Calculated properties

At the hybrid DFT (HSE06) level, ordered Mg0.375Zn0.625O in Pm shows a calculated E_g of 3.24 eV.

According to rVV10, As substituting for S (site 3 of 3) in ZrPtS3Te in P3m1 (16.7% As-doped) has a density of states N(E) averaged over approximately E_F ± 0.4 eV of 0.345 states/eV per atom.